First-principles data

Formula  Symmetry  Theory  Magnetic moment [μB/atom]
ZnTi(BO3)2  R-3  HSE06 hybrid DFT  0.00
TiFeCo₂Al₂  #164  DFT (PBE)  0.00